DFT results

DFT-PBEsol run on CaV2O5 [Cmcm] finished: hole mass (harmonic mean over directions) = 5.281 m_e, largest spin moment on one atom = 0.736 μB
DD-r²SCANH run on ilmenite-type magnesium metasilicate, Se incorporated on the Mg sublattice, 1 out of 14 finished: calculated widest gap near the Fermi level = 5.615 eV, calculated gap between filled and empty levels = 5.615 eV; vs experiment: undoped MgSiO3 (enstatite, Pbca): band gap = 8.8 eV (300 K, normal-incidence specular reflectance)